Simulation summary

the reaction cyclo[CH2CH2CH2CH2CH2CH]* → cyclo[CH2CH2CH2CH2CHCH]* + H* on Mo/N-terminated β-Mo2N(001) was studied in optB88-vdW//rev-vdW-DF2 (remark: not checked against measurements), where its reaction energy (each species adsorbed separately) equals 0.00 eV.

Within optB88-vdW//rev-vdW-DF2, the F-transfer step from adsorbed MoO2F to the Mo(321) surface, MoO2F* → MoO2* + F* (remark: this method puts whole depositions too far uphill) is found to have a reaction energy (each species adsorbed separately) of -0.98 eV.

The reaction Si-O + H2O → Si-OH + H-O of one molecule with one Si-O bond in non-crystalline SiO2 with 1 mol of OH per 6 mol of Si (simulation cell Si36O75H6) (single site chosen for a low-energy product: bond length 1.62 Å, Si under attack with 4 O neighbors, departing O with 2 Si neighbors and a bond angle of 152°) was studied in rev-vdW-DF2 on r²SCAN+rVV10 geometries (remark: the same calculation in r2SCAN+rVV10 missed its lab check on reaction energies; the glass is a bond-switching model), where its reaction energy (from the free gas and the empty glass, negative if favourable) equals -0.77 eV.

Within RPBE//rev-vdW-DF2, dissociation of adsorbed CO into C* and O* on Ru(0001) (remark: not checked against measurements) is found to have a reaction energy (each species adsorbed separately) of 0.21 eV.

Within r²SCAN+rVV10//rev-vdW-DF2, the reaction SiHF2* → SiHF* + F* on W(110) (remark: not checked against measurements) is found to have a reaction energy (each species adsorbed separately) of -0.12 eV.

The reaction O-H* + MoO2Cl2 → O-MoO2Cl* + HCl at a full inhibitor layer of CF3C2H4SH (bound by CF3C2H4SH + OH* → C3H4SF3* + H2O; 2.7 per nm²) on a-Al2O3 (7.2 OH/nm²) (lateral cell area: 1.11 nm²) was studied in optB88-vdW//r²SCAN+rVV10 (remark: not checked against measurements; one patch of a glass that a learned potential made; the separated products may be too high; the slab has a lower form), where its reaction energy (from the separated reactants to the separated products) equals -0.41 eV.

Within RPBE//rev-vdW-DF2, loss of one H atom from adsorbed CH2NH2 to the surface, forming CH2NH* and H*, on Al-terminated Al3Ta(110) (remark: not checked against measurements) is found to have a reaction energy (each species adsorbed separately) of 0.86 eV.

Within optB88-vdW//rev-vdW-DF2, the surface reaction Zn(C2H5)F_ads → ZnF_ads + C2H5_ads over Rh(111) (remark: this method puts whole depositions too far uphill) is found to have a reaction energy (each species adsorbed separately) of -0.53 eV.

Within r²SCAN+rVV10, the etch step (*Ge)SiCl3 → *GeCl + SiCl2(g) (SiCl2 leaving; once the site has reacted with 2 Cl2) on (2×1)-reconstructed Si0.5Ge0.5(100) surface with each dimer atom terminated by one chlorine atom (at the Si that starts bonded to Cl at 2.07, Cl at 2.07, Cl at 2.08, Cl at 2.69 and Ge at 2.55 Å, whose 2.07 Å bond breaks, whose 2.55 Å bond breaks, 1.22 nm² cell) (remark: not checked against measurements; includes the strain of a crowded layer; one random arrangement of the alloy; other bonds change too) is found to have a reaction energy (to the separated products, at the best site found) of 1.16 eV.

The etch step (*Si)2SiCl2 + F(g) → (*Si)SiCl2F + *Si• (F• breaking the Si-Si back bond; once the site has reacted with 1 Cl2) on Si(111), with one Cl on each top Si atom (1.15 nm² cell) was studied in rev-vdW-DF2//r²SCAN+rVV10 (remark: not checked against measurements; an adsorbed atom starts beneath the surface; includes the strain of a crowded layer; other bonds change too), where its reaction energy (from the separated reactants to the product) equals -4.88 eV.

F–H bond cleavage in adsorbed HF, leaving F* and H*, on Mo5Si3(110) with Si termination was studied in RPBE//rev-vdW-DF2 (remark: not checked against measurements), where its reaction energy (each species adsorbed separately) equals -1.30 eV.

The reaction HfCl4 → HfCl3* + Cl* at a full inhibitor layer of acetylacetone (enol) (bound by Hacac → C5H7O2* + ½ H2; 2.7 per nm²) on bare Co(0001) (1.47 nm² cell) was studied in r²SCAN+rVV10 (remark: not checked against measurements; the inhibitors move aside, over an unknown barrier), where its reaction energy (from the separated reactants to the adsorbed products) equals -0.70 eV.

The reaction O-H* + Hf(NMe2)4 → O-Hf(NMe2)3* + HNMe2 (Hf(NMe2)4 = tetrakis(dimethylamido)hafnium) at a full inhibitor layer of acetic acid (bound by AcOH + OH* → C2H3O2* + H2O; 3.8 per nm²), less one molecule per cell, on disordered RuO2 layer on Ru(0001), with 3.8 OH per nm² (a model of ruthenium's native oxide) (1.57 nm² cell) was studied in r²SCAN+rVV10 (remark: not checked against measurements; one patch of a glass that a learned potential made; other bonds change too; the reference layer relaxed to a lower form), where its reaction energy (from the separated reactants to the adsorbed products) equals -2.51 eV and its reaction energy (from the separated reactants to the separated products) equals -2.53 eV.

the H-transfer step from adsorbed AlH3Cl to the Cu(111) surface, AlH3Cl* → AlH2Cl* + H* was studied in RPBE//rev-vdW-DF2 (remark: this method puts whole depositions too far uphill), where its reaction energy (each species adsorbed separately) equals -0.07 eV.

The reaction La-O + HF → La-F + H-O of one molecule with one La-O bond in amorphous La2Si2O7 (at one 2.45 Å bond picked as typical, with the attacked La bonded to 7 O, and the leaving O to 1 Si and 2 La at angles of 97° and 145° to the bond) was studied in r²SCAN+rVV10 (remark: this method missed its lab check on reaction energies; a learned potential made the glass; other bonds change too; the search is unsure in glasses with a metal; the molecule falls apart with no barrier), where its reaction energy (from the free gas and the empty glass, negative if favourable) equals -0.83 eV.

Within rev-vdW-DF2, the reaction CpH* → (Cp)* + H* on Ni/Si-terminated NiSi(010) (axes b < a < c) (remark: not checked against measurements) is found to have a reaction energy (each species adsorbed separately) of 0.05 eV.

Within HSE06-D3(BJ)//r²SCAN+rVV10, the etch step *HfF4 + *O + HF(g) + HF(g) → *HfF4-F + *O-H + HF(g) (HF splitting its H-F bond over HfF4 and O, with a second HF as the proton's relay) on am-HfO2 with 6.7 F per nm² of surface (seven-coordinate hafnium site, initial bond distances 1.96, 2.03, 2.03 Å to oxygen and 2.16, 2.18, 2.25, 2.43 Å to fluorine, 1.19 nm² cell) (remark: not checked against measurements; one patch of a glass that a learned potential made; one site of one small amorphous model; other bonds change too; the product isn't quite the equation's; the surface is metastable, as it has a lower form) is found to have a reaction energy (from the separated reactants to the separated products) of -1.18 eV, a reaction energy (from the separated reactants to the adsorbed products, before desorption) of -1.56 eV and a desorption energy of the gaseous product of 0.38 eV.

the SiH2OH* ⟶ SiHOH* + H* dissociation on the mixed Ru/Si-terminated (110) facet of RuSi (CsCl type) was studied in RPBE//rev-vdW-DF2 (remark: not checked against measurements), where its reaction energy (each species adsorbed separately) equals 0.27 eV.

decomposition of adsorbed CH3CH(CH3)NC(CH3)NC(CH2)CH3 to adsorbed CH3CH(CH3)NC(CH3)N and adsorbed CH3CCH2 on Al-terminated θ-CuAl2(001) was studied in r²SCAN+rVV10//rev-vdW-DF2 (remark: not checked against measurements), where its reaction energy (each species adsorbed separately) equals -1.24 eV.

C2H4* dissociation to 2 CH2* on the Si/Ti termination of Ti5Si3(0001) was studied in rev-vdW-DF2 (remark: not checked against measurements; the program warned about an electronic state), where its reaction energy (each species adsorbed separately) equals -0.51 eV.

the reaction CHCCCH* → 2 CHC* on Si-terminated IrSi(011) (axes b < a < c) was studied in RPBE//rev-vdW-DF2 (remark: not checked against measurements), where its reaction energy (each species adsorbed separately) equals 0.63 eV.

Within r²SCAN+rVV10, the reaction N-H* + Ru(EtCp)(dmpd) → N-Ru(dmpd)* + EtCpH (Ru(EtCp)(dmpd) = (2,4-dimethylpentadienyl)(ethylcyclopentadienyl)ruthenium) at a full inhibitor layer of acetylacetone (enol) (bound by Hacac + NH2* → C5H7O2* + NH3; 3.4 per nm²), less one molecule per cell, on a-Si3N4 with 4.3 NH2/nm² and 4.3 NH/nm² (lateral cell area: 1.16 nm²) (remark: not checked against measurements; its edge-sharing tetrahedra may be unusually reactive; one patch of a glass that a learned potential made; the slab has a lower form) is found to have a reaction energy (from the separated reactants to the separated products) of 2.42 eV.

Within r²SCAN+rVV10//rev-vdW-DF2, CH3NH_ads → CH3_ads + NH_ads on ScSi(010) (Sc/Si-term., c < a < b) (remark: not checked against measurements; the program warned about an electronic state) is found to have a reaction energy (each species adsorbed separately) of -0.02 eV.

Within RPBE//rev-vdW-DF2, the reaction TaCl3* → TaCl2* + Cl* on Si-terminated TaSi2(10-12) (remark: this method puts whole depositions too far uphill; the surface itself rearranges; may be bound too weakly, as this method favours another spin) is found to have a reaction energy (each species adsorbed separately) of -0.12 eV.